First-principles data

| compound | symmetry | system | theory | remark | p-orbital spin population in the atom's PAW sphere [electrons] |
|---|---|---|---|---|---|
| monoclinic HfO2 | P21/c | Al on Hf's site next to Lu on Hf's site, charge -1, spin 1/2, about C1 symmetry, nucleus: O with 1 Al at 1.89 Å, 1 Hf at 2.14 Å and 1 Lu at 2.57 Å, with the most spin | HSE06 | this charge is never the stable one | 0.470 |
| BN | F-43m | C on B's site next to a vacancy of B, charge 0, spin 1, about Cs symmetry, nucleus: N with 3 B at 1.51 to 1.52 Å, with the most spin | HSE06 | - | 0.391 |
| wurtzite ZnO | P63mc | Tc on Zn's site, charge +3, spin 1, about C3v symmetry, nucleus: O with 1 Tc at 1.98 Å and 3 Zn at 2.09 Å, 1.98 Å from the atom with the most spin | HSE06 | - | 0.073 |
| cubic yttria | Ia-3 | Ge_Y-Si_Y complex, charge +1, spin 1/2, on the Y site with 6 O at a mean 2.28 Å and the Y site with 6 O at a mean 2.28 Å, about C1 symmetry, nucleus: O with 3 Y at 2.17 to 2.24 Å, 2.59 Å from the atom with the most spin, the lower in isotropic coupling's size of 2 such | HSE06 | this charge is never the stable one | 0.049 |
| aluminum nitride | - | Ge_Al-S_N complex, charge +1, spin 1/2, about Cs symmetry, nucleus: N with 3 Al at 1.89 to 1.91 Å and 1 Ge at 1.91 Å, 1.91 Å from the atom with the most spin | HSE06 | this charge is never the stable one | 0.057 |
| monoclinic gallium(III) oxide | - | Al_Ga-Li_Ga complex, charge 0, spin 1, on the Ga site with 4 O at a mean 1.84 Å and the Ga site with 6 O at a mean 2.00 Å, about C1 symmetry, nucleus: O with 1 Ga at 1.90 Å, 1 Al at 1.94 Å and 1 Li at 1.98 Å, 3.06 Å from the atom with the most spin | HSE06 | - | 0.662 |
| tetragonal SrTiO3 | I4/mcm | Pd on Ti's site, charge -1, spin 1/2, about C1 symmetry, nucleus: O with 1 Ti at 1.82 Å, 1 Pd at 2.13 Å and 3 Sr at 2.56 to 2.76 Å, 2.13 Å from the atom with the most spin, mean of 2 alike | HSE06 | some of the distortion may be the host's own | 0.093 |
| tetragonal germania | - | point defect W_Ge, charge +1, spin 1/2, about D2h symmetry, nucleus: O with 2 Ge at 1.89 to 1.94 Å and 1 W at 1.94 Å, 1.94 Å from the atom with the most spin, mean of 4 alike | HSE06 | - | -0.008 |
| gallium(III) nitride | - | point defect Sr_Ga, charge +1, spin 1, about Cs symmetry, nucleus: N with 4 Ga at 1.92 to 1.96 Å, 2.84 Å from the atom with the most spin, mean of 2 alike | HSE06 | - | 0.045 |
| rutile TiO2 | P42/mnm | Cr on Ti's site, charge 0, spin 1, about C2 symmetry, nucleus: O with 2 Ti at 1.90 to 1.91 Å and 1 Cr at 2.08 Å, 2.08 Å from the atom with the most spin | HSE06 | - | -0.011 |
| monoclinic ZrO2 | P21/c | Co on Zr's site, charge -2, spin 3/2, about C1 symmetry, nucleus: O with 2 Zr at 1.99 to 2.07 Å and 1 Co at 2.10 Å, 2.1 Å from the atom with the most spin | HSE06 | - | 0.022 |
| alpha-Al2O3 | R-3c | Zn on Al's site next to Zn on Al's site, charge +1, spin 3/2, about C1 symmetry, nucleus: O with 3 Al at 1.88 to 2.01 Å and 1 Zn at 2.08 Å, 2.78 Å from the atom with the most spin | HSE06 | the ground state is unsure | 0.284 |
| alpha-quartz silicon dioxide | P3221 | Ga_Si-Li_i complex, charge -1, spin 1/2, about C1 symmetry, nucleus: O with 1 Si at 1.58 Å, 1 Li at 1.80 Å and 1 Ga at 2.11 Å, 2.11 Å from the atom with the most spin | HSE06 | this charge is never the stable one | 0.095 |
| HfZrO4 | Pc | F on O's site next to Mg on Hf's site, polar orthorhombic phase, Hf and Zr in alternate (001) planes, charge 0, spin 1/2, on the O site with 1 Hf and 2 Zr at a mean 2.11 Å, about C1 symmetry, nucleus: O with 1 Hf at 2.00 Å, 1 Zr at 2.10 Å and 1 Mg at 2.16 Å, 2.63 Å from the atom with the most spin | HSE06 | this charge is never the stable one | 0.042 |
| β-Si3N4 | P63/m | Ag on Si's site, charge +1, spin 2, about Cs symmetry, nucleus: N with 2 Si at 1.71 Å and 1 Ag at 2.05 Å, 3.08 Å from the atom with the most spin | HSE06 | the ground state is unsure | 0.377 |
| sinoite (disilicon dinitride oxide) | - | point defect Co_Si, charge +1, spin 3, about C1 symmetry, nucleus: N with 2 Si at 1.75 to 1.76 Å and 1 Co at 1.91 Å, 1.91 Å from the atom with the most spin | HSE06 | - | 0.525 |
| cubic diamond (carbon) | - | Be_C-Be_C complex, charge 0, spin 1, about C3v symmetry, nucleus: Be with 3 C at 1.77 Å and 1 Be at 1.86 Å, part of the defect, 1.77 Å from the atom with the most spin | HSE06 | - | 0.113 |
| IGZO | P2/m | Li_Zn-Mg_Zn complex, Ga and Zn ordered in rows, charge +1, spin 1, about Cs symmetry, nucleus: O with 1 Li at 1.92 Å and 3 In at 2.14 to 2.15 Å, 2.84 Å from the atom with the most spin | HSE06 | - | 0.062 |